PdAuSnSb, film with its surfaces parallel to the (11-20) planes, ~8 Å thick, outermost Sn replaced by Si / PBEsol / mean distance to the nearest neighbour 2.493 Å / height between the outermost atoms 6.827 Å / distance from a replaced site to the nearest atom of the rest of the film 2.316 Å
Mo3Co5 (Cmmm) / HSE06 / energy of formation 0.61 eV/atom
MgScRhPt (F-43m), (110) face, t_film = 6.7 Å / r2SCAN / work function 4.18 eV
HfZr2PtTe8 (P3m1), V_Zr^0 center (site 1 of 2), relative to the pure elements, supercell of 36 atoms / rVV10 / defect formation energy 4.10 eV
HfTiW14 (Cmmm), neutral W vacancy (site 6 of 6), 32-atom cell / r2SCAN / mean outward shift of the defect site's first shell of neighbours -0.023 Å / largest shift of a host atom 0.133 Å
CaY2Cu (P4/mmm), Au substituting for Cu, 1 in 8 / vdW-DF3-opt1 (remark: doubtful: it includes the strain energy of another functional's geometry) / substitution energy -1.24 eV
Rh3Pt (P63/mmc), (0001) face, t_film = 8.8 Å / HSE06 / density of states within about 0.2 eV of the Fermi level 1.377 states/eV per atom
FeRh2Se4 (P-1), Cr_Fe center, substitution level 1/4 / HSE06 (remark: doubtful: the cells may be in different spin or electronic states, so their differences needn't come from the stated change) / density of states within about 0.4 eV of the Fermi level 0.169 states/eV per atom / spin polarisation near the Fermi level -29.96 % / net spin moment of the cell 1.882 μB / largest spin moment on one atom 3.245 μB
YPt3As (I4mm), Ni_Pt center (8-fold site), substitution level 1/15 / PET-OMat-S (machine-learned potential) / substitution energy 0.21 eV
Sc8RuCu2 (C2/m), (110) surface, 4.5 Å film / HSE06 / calculated band gap 0.00 eV
Cu2ZnGeTe2Se2 (Fmm2) / r2SCAN / volume 24.5 Å³/atom
Hf5In3 (P63/mcm), Ta_Hf center (8-fold site), substitution level 1/20 / r2SCAN / substitution energy 0.34 eV
neptunyl fluoride (NpO2F2) (R-3m), freestanding sheet, N = 2 layers / HISS / mean electron mass 6.51 m_e
scandium monochloride (ScCl) (R-3m), freestanding sheet, N = 3 layers / r²SCAN+D3(BJ) / cleavage energy 0.27 J/m2
Pd3Al (Pm-3m) / r2SCAN / volume 14.5 Å³/atom
monoclinic cerium niobate / PBEsol / density of states within about 0.4 eV of the Fermi level 1.348 states/eV per atom / spin polarisation near the Fermi level 71.12 % / largest spin moment on one atom 0.736 μB